DFT results

WFeCo2 in P4/mmm was studied in r²SCAN, where its ΔEf equals 0.19 eV per atom. Within r²SCAN, Ti6PdIn in Pm-3 is found to have a ΔEf of -0.24 eV per atom. SrRhPdSi2 in I-4m2 was studied in r²SCAN, where its ΔEf equals -0.83 eV per atom. Within r²SCAN, La4RhAg2In in R-3m is found to have a ΔEf of -0.50 eV per atom. Mg14AgGa in Amm2 was studied in r²SCAN, where its ΔEf equals -0.01 eV per atom. Within r²SCAN, Sr2Pd6Ge3 in P-62m is found to have a ΔEf of -0.62 eV per atom. Within r²SCAN, Sr3AgGa2 in Cmmm is found to have a ΔEf of -0.34 eV per atom. Measurements on Co3S4 (Fd-3m) find a formation enthalpy of -347.5 kJ/mol (linnaeite, 298 K). Within r²SCAN, Co3S4 in Fd-3m is found to have a ΔEf of -0.54 eV per atom.